DFT results

formula  space group  system  functional  remark  result
CaZrV2O8(100) slab  I-4m2  3.5 Å film  HISS+SOC  -  theoretical Eg (direct) 5.141 eV
normal spinel nickel aluminate  -  -  SevenNet-l3i5 (machine-learned potential)  -  polycrystalline shear modulus in the Voigt-Reuss-Hill approximation 43.85 GPa; modulus of elasticity (Hill average) 122.7 GPa; C11 235.3 GPa; C12 186.1 GPa; C44 64.61 GPa; ν (Hill average) 0.399
SrFeO2Cl  C2/m  H_i^{×}, 30-atom cell, from the pure elements  DFT-PBEsol  not the ground state  energy of formation -0.08 eV
ScZn3InO6  R3m  v_Zn^{×} (site 3 of 3), 33-atom cell  DFT (r2SCAN)  doubtful  total magnetic moment per cell 2 μB
MnCo3  I4/mmm  (100) surface, 5.2 Å film  MACE-MPA-0 (machine-learned potential)  -  surface formation energy 2.34 J/m2
TaNbWRu  F-43m  (110) surface, 4.5 Å film  DFT (r2SCAN)  -  average nearest-neighbor distance 2.582 Å; separation of the film's two opposite outermost atomic planes 2.137 Å; minimum distance between any two atoms 2.567 Å
ScSbSeTe2  C2/m  Te_Se^{×} (next to 6 Sb), 30-atom cell, from the pure elements  r²SCAN-L  doubtful: it includes the strain energy of another functional's geometry  energy of formation 0.56 eV
TaIrSi  Pnma  Sb_Si, 1 in 8  SevenNet-l3i5 (machine-learned potential)  -  substitution energy 2.46 eV
Ca2RhAl3(10-10) slab  P6_3/mmc  14.4 Å film  hybrid DFT (HSE06)  -  WF 2.93 eV
InGa3P3As(11-20) slab  R3m  7.9 Å film  HISS  -  ionization potential (IP) 5.92 eV
SrMgHfPt2  I-4m2  -  DFT (r2SCAN)  -  a 4.372 Å; cell length c 11.75 Å
Ta3AsP2(11-20) slab  P-6m2  9.9 Å film  DFT (r2SCAN)  -  surface formation energy 2.51 J/m2